Formula & Symmetry & Case & Functional & net magnetic moment μ [Bohr magnetons per atom] \\
\hline
Fe₃Co₂Ni & P4/mmm & strained +1.8% in shear between [100] and [001] & PBEsol & 2.04 \\